DFT results

| crystal | space group | case | theory | result |
|---|---|---|---|---|
| K2SbNbO6 | Fm-3m, cubic | - | DFT (PBEsol) | average volume per atom 12.5 Å³ per atom |
| HfGe2SiO8 | Cmmm, orthorhombic | - | HSE06@PBE | calculated direct gap E_g,dir 4.159 eV |
| Ga3AlSb4 | P3m1, trigonal | pressure: 4 GPa | DFT (PBE) | calculated band gap E_g 0.24 eV |
| Al3GaZn2O8 | Cm, monoclinic | under biaxial strain of -1.5% in the (001) plane | DFT (PBE) | electron band mass 0.30 m0 |